Calculated properties

HSE06 run on In5AlSb6 (P3m1, #156), neutral vacant antimony site (site 2 of 6), 36-atom cell, chemical potentials of the pure elements (remark: doubtful: it includes the strain energy of another functional's geometry) finished: E_form = 3.06 eV
r²SCAN run on Sc4Zn3Al (R-3m), neutral Sc vacancy (14-fold site), 32-atom cell, from the pure elements finished: E_form = 2.36 eV
r²SCAN run on Hg3SeTe2 (P3m1, #156), neutral mercury antisite on the selenium site (site 2 of 2), 36-atom cell, chemical potentials of the pure elements finished: E_form = 1.59 eV
vdW-DF-cx run on dipotassium carbonate (P21/c, #14), neutral vacant oxygen site (site 3 of 3), 24-atom cell, chemical potentials of the pure elements (remark: doubtful: it includes the strain energy of another functional's geometry) finished: E_form = 4.81 eV
HSE06 run on Ga5AlN4As2 (Cm, #8), neutral vacant arsenic site (next to 2 Al and 2 Ga), 36-atom cell, chemical potentials of the pure elements (remark: doubtful: it includes the strain energy of another functional's geometry) finished: E_form = 0.66 eV
rVV10 run on TaMo3Se6Te2 (P1, #1), neutral molybdenum self-interstitial, 24-atom cell, chemical potentials of the pure elements (remark: doubtful: the cells may differ in a second way, such as a distortion that only some of them made, so their differences needn't come from the stated change) finished: E_form = 1.85 eV
r²SCAN run on BaCoS2O8 (C2/m, #12), neutral cobalt self-interstitial, 36-atom cell, chemical potentials of the pure elements finished: E_form = 3.18 eV
r2SCAN+SOC run on LaTa2Ir2 (I4/mmm), neutral Ir-on-Ta antisite, 25-atom cell, from the pure elements (remark: doubtful: it includes the strain energy of another functional's geometry) finished: E_form = 0.77 eV
r2SCAN+rVV10+SOC run on MoReS3Se (Cm, #8), neutral molybdenum antisite on the rhenium site (next to 6 S), 24-atom cell, chemical potentials of the pure elements (remark: doubtful: it includes the strain energy of another functional's geometry) finished: E_form = -1.90 eV
PBEsol run on Ga5AlSb6 (Pm, #6), neutral gallium antisite on the antimony site (site 3 of 6), 24-atom cell, chemical potentials of the pure elements finished: E_form = 1.25 eV
r2SCAN+D3(BJ) run on HfZrSe2Te2 (P-3m1), neutral Zr vacancy, 48-atom cell, from the pure elements (remark: doubtful: the cell, or its vacuum, may be too small for this result) finished: E_form = 5.43 eV
rev-vdW-DF2 run on Sc3Co2Ga (P4/mmm, #123), neutral scandium antisite on the gallium site, 24-atom cell, chemical potentials of the pure elements (remark: doubtful: it includes the strain energy of another functional's geometry) finished: E_form = 2.06 eV
PBEsol run on Sr2CuNi3P4 (P-4m2, #115), neutral nickel antisite on the phosphorus site (site 2 of 3), 30-atom cell, chemical potentials of the pure elements finished: E_form = 1.44 eV
HSE06 run on Cd3Hg2Se2Te3 (Cm, #8), neutral vacant tellurium site (next to 4 Cd), 30-atom cell, chemical potentials of the pure elements (remark: doubtful: it includes the strain energy of another functional's geometry) finished: E_form = 2.90 eV
PBEsol run on InGaSb2 (R3m, #160), neutral antimony antisite on the gallium site (site 1 of 2), 32-atom cell, chemical potentials of the pure elements finished: E_form = 1.35 eV
optB88-vdW run on Y2Ir3Ga (R-3m, #166), neutral yttrium antisite on the gallium site, 48-atom cell, chemical potentials of the pure elements (remark: doubtful: it includes the strain energy of another functional's geometry) finished: E_form = 1.56 eV